Relaxed structures from a DFT study of the aqueous cleavage of the Si-N bond of SiF3-N(SiH3)2 (a cluster model of silicon nitride) by H2O2 (keeping its O-O bond); 3 further explicit waters

They can include metastable forms and fragments. Learned potentials proposed many of the starting structures.

The reactants' complex (3 F, 14 H, 1 N, 5 O and 3 Si atoms, singlet), relaxed in B3LYP-D4 in a continuum of water:
26
pbc="F F F"
F 1.515 -0.916 1.995
Si 1.259 -1.28 0.47
F 2.492 -2.212 0.052
F 1.516 0.036 -0.386
N -0.188 -2.081 0.185
Si -0.431 -2.953 -1.338
Si -1.53 -2.197 1.333
O -1.742 1.443 0.814
O -0.686 0.77 1.527
O 1.191 2.681 1.534
O -0.913 1.456 -1.746
O 1.313 3.055 -1.226
H -1.831 -2.735 -1.767
H 0.517 -2.399 -2.332
H -0.189 -4.402 -1.157
H -2.054 -3.579 1.187
H -2.618 -1.257 0.997
H -1.042 -1.991 2.71
H -1.454 1.375 -0.14
H 0.004 1.488 1.611
H 1.27 2.892 0.574
H 0.929 3.513 1.956
H -0.092 1.991 -1.652
H -0.613 0.59 -2.063
H 2.153 2.741 -1.597
H 1.227 3.969 -1.543

The products' complex (3 F, 14 H, 1 N, 5 O and 3 Si atoms, singlet), relaxed in B3LYP-D4 in a continuum of water:
26
pbc="F F F"
F -1.633 -0.391 1.336
Si -1.842 -0.985 -0.227
F -3.225 -1.732 0.221
F -1.941 -1.741 -1.752
N 1.368 0.165 1.199
Si 3.113 -0.012 0.706
Si 0.959 0.252 2.98
O 0.365 -2.445 -1.001
O -0.322 -1.748 0.061
O 0.068 2.252 -0.054
O -1.934 0.54 -0.852
O -2.249 0.997 -3.51
H 3.785 1.233 1.122
H 3.627 -1.192 1.426
H 3.112 -0.196 -0.757
H 2.219 0.639 3.648
H 0.53 -1.097 3.383
H -0.08 1.281 3.146
H -0.322 -2.504 -1.698
H -1.952 0.261 -4.069
H 0.956 1.021 0.717
H -0.695 1.717 -0.387
H -2.059 0.629 -1.831
H 0.524 2.566 -0.85
H -3.185 1.112 -3.739
H 0.812 -0.624 0.781

An intermediate (3 F, 14 H, 1 N, 5 O and 3 Si atoms, singlet), relaxed in B3LYP-D4 in a continuum of water:
26
pbc="F F F"
F -3.396 -0.697 0.06
Si -1.811 -0.282 0.059
F -2.164 0.95 -1.073
F -1.528 -1.354 1.336
N -0.721 -1.091 -1.021
Si 0.154 -2.495 -0.449
Si -0.504 -0.488 -2.649
O -1.298 0.916 1.199
O -1.061 2.27 0.76
O 1.5 2.147 -0.295
O 0.692 0.307 2.949
O 2.527 0.468 1.263
H 1.006 -2.978 -1.564
H 1.054 -2.175 0.686
H -0.742 -3.609 -0.056
H -1.774 -0.438 -3.412
H 0.123 0.858 -2.677
H 0.411 -1.416 -3.357
H -0.098 0.538 2.398
H -1.658 2.361 -0.012
H 1.403 1.84 -1.211
H 0.578 2.252 0.045
H 0.764 1.007 3.617
H 1.785 0.374 2.013
H 2.629 -0.402 0.836
H 2.131 1.137 0.554

An intermediate (3 F, 14 H, 1 N, 5 O and 3 Si atoms, singlet), relaxed in B3LYP-D4 in a continuum of water:
26
pbc="F F F"
F 1.37 -1.416 2.254
Si 1.241 -0.681 0.794
F -0.432 -0.388 1.141
F 2.913 -0.896 0.539
N 0.823 -1.617 -0.61
Si -0.839 -2.073 -0.892
Si 2.087 -2.084 -1.726
O -2.022 2.159 2.529
O -1.542 0.967 3.172
O -0.434 2.67 0.465
O -1.653 1.972 -1.678
O 1.44 0.995 0.77
H -0.859 -3.033 -2.024
H -1.452 -2.749 0.275
H -1.703 -0.929 -1.284
H 2.877 -0.92 -2.195
H 3.011 -3.105 -1.173
H 1.432 -2.68 -2.918
H -2.936 1.932 2.273
H -1.122 0.466 2.428
H -1.069 2.52 1.228
H 0.348 2.007 0.594
H -0.92 2.4 -0.399
H -1.135 2.168 -2.475
H 2.34 1.31 0.593
H -1.764 1.005 -1.682

An intermediate (3 F, 14 H, 1 N, 5 O and 3 Si atoms, singlet), relaxed in B3LYP-D4 in a continuum of water:
26
pbc="F F F"
F -1.497 -1.756 -0.654
Si -0.14 -1.101 0.079
F 0.618 -2.593 0.056
F 1.182 -0.407 0.847
N 0.652 -0.691 -1.676
Si -0.284 0.553 -2.62
Si 2.436 -0.337 -1.61
O -2.263 0.619 0.304
O -0.857 0.542 0.014
O -0.583 0.276 3.555
O -0.866 -1.449 1.728
O 0.043 2.307 1.893
H 0.166 1.892 -2.202
H -1.736 0.34 -2.505
H 0.121 0.325 -4.028
H 2.622 0.985 -0.99
H 2.88 -0.291 -3.023
H 3.124 -1.428 -0.9
H -2.676 0.294 -0.518
H -0.24 1.746 1.129
H -0.325 1.103 3.064
H 0.165 0.069 4.136
H -0.737 -0.752 2.493
H -1.797 -1.726 1.727
H -0.571 3.057 1.901
H 0.564 -1.576 -2.199

An intermediate (3 F, 14 H, 1 N, 5 O and 3 Si atoms, singlet), relaxed in B3LYP-D4 in a continuum of water:
26
pbc="F F F"
F 1.199 1.231 1.635
Si 0.77 0.198 0.444
F -0.778 0.047 1.172
F 2.218 0.506 -0.367
N 1.076 -1.499 0.576
Si -0.022 -2.516 1.489
Si 2.477 -2.177 -0.229
O -2.878 2.622 1.404
O -2.453 1.739 2.455
O 1.087 1.636 -3.066
O -2.492 1.386 -1.04
O -0.048 0.891 -0.903
H -0.217 -2.023 2.873
H -1.345 -2.664 0.836
H 0.588 -3.865 1.577
H 2.479 -1.884 -1.683
H 3.759 -1.719 0.359
H 2.411 -3.651 -0.072
H -2.265 3.377 1.483
H -1.824 1.135 1.993
H 0.649 1.252 -3.843
H 0.437 1.177 -1.762
H -1.086 1.06 -0.952
H -3.032 0.58 -1.072
H 2.009 1.334 -3.122
H -2.72 1.824 -0.184

An intermediate (3 F, 14 H, 1 N, 5 O and 3 Si atoms, singlet), relaxed in B3LYP-D4 in a continuum of water:
26
pbc="F F F"
F 2.126 -1.261 -2.143
Si 1.254 -0.091 -1.378
F 2.28 -0.035 -0.119
F 1.55 1 -2.552
N 0.174 1.287 -0.473
Si 0.929 2.937 -0.476
Si -1.573 1.321 -0.981
O -0.309 -2.239 -1.908
O -0.19 -0.941 -1.301
O 0.09 0.477 2.267
O 0.061 -3.576 0.34
O -1.275 -1.927 2.034
H 0.504 3.611 -1.718
H 0.403 3.643 0.711
H 2.394 2.793 -0.4
H -1.656 1.141 -2.44
H -2.341 0.338 -0.201
H -2.039 2.689 -0.639
H -0.193 -2.83 -1.102
H -1.407 -2.281 2.927
H -0.355 1.124 2.837
H 0.981 0.384 2.641
H -0.36 -4.448 0.378
H -0.426 -3.019 1.002
H -0.786 -1.082 2.163
H 0.162 0.985 0.53

An intermediate (3 F, 14 H, 1 N, 5 O and 3 Si atoms, singlet), relaxed in B3LYP-D4 in a continuum of water:
26
pbc="F F F"
F 1.47 1.232 1.431
Si 0.86 0.178 0.341
F -0.617 0.16 1.218
F 2.235 0.35 -0.62
N 1.075 -1.527 0.543
Si -0.157 -2.473 1.355
Si 2.531 -2.279 -0.079
O -2.967 2.537 1.486
O -2.334 1.782 2.533
O 0.869 1.58 -3.221
O -2.505 1.317 -0.955
O -0.046 0.867 -0.952
H -0.317 -2.102 2.782
H -1.473 -2.378 0.68
H 0.267 -3.893 1.306
H 2.604 -2.249 -1.56
H 3.76 -1.665 0.478
H 2.514 -3.702 0.34
H -2.483 3.384 1.498
H -1.688 1.224 2.04
H 1.426 0.898 -3.631
H 0.371 1.138 -1.851
H -1.085 1.031 -0.931
H -3.017 0.492 -0.989
H 1.444 2.36 -3.149
H -2.738 1.739 -0.094

An intermediate (3 F, 14 H, 1 N, 5 O and 3 Si atoms, singlet), relaxed in B3LYP-D4 in a continuum of water:
26
pbc="F F F"
F 0.934 1.675 0.546
Si 1.13 0.06 0.749
F 2.568 -0.571 0.307
F 1.664 0.279 2.311
N 0.611 -0.129 -1.165
Si 0.957 -1.776 -1.838
Si 1.213 1.205 -2.238
O -2.672 -0.615 0.102
O -2.263 0.261 -0.969
O -0.159 -0.872 1.141
O -1.874 2.625 0.236
O -0.677 -1.57 3.662
H -0.068 -2.041 -2.869
H 0.893 -2.773 -0.754
H 2.303 -1.717 -2.443
H 1.185 0.682 -3.623
H 2.596 1.526 -1.841
H 0.297 2.352 -2.103
H -1.806 -0.824 0.536
H -2.321 2.709 1.093
H -2.212 1.155 -0.523
H -0.289 -1.1 2.105
H -0.928 2.56 0.456
H -0.428 -0.022 -1.158
H -0.59 -0.835 4.291
H -0.061 -2.244 3.989

An intermediate (3 F, 14 H, 1 N, 5 O and 3 Si atoms, singlet), relaxed in B3LYP-D4 in a continuum of water:
26
pbc="F F F"
F 1.093 -2.261 0.712
Si 0.383 -0.772 0.511
F -0.146 -0.683 2.114
F -1.086 -1.398 0.017
N 0.921 -0.765 -1.392
Si 2.725 -0.61 -1.601
Si -0.014 0.319 -2.517
O 0.104 2.123 0.603
O -0.531 0.925 0.122
O -2.879 1.138 0.871
O 1.772 0.19 0.811
O -2.794 -0.668 2.846
H 3.086 0.817 -1.548
H 2.977 -1.114 -2.974
H 3.448 -1.457 -0.642
H 0.425 1.708 -2.299
H -1.459 0.109 -2.341
H 0.389 -0.112 -3.877
H 0.994 1.736 0.827
H -2.966 0.533 1.66
H -1.829 -0.78 2.724
H -3.054 2.035 1.199
H -1.551 1.02 0.454
H 2.205 0.034 1.663
H -2.9 -0.346 3.754
H 0.686 -1.722 -1.696
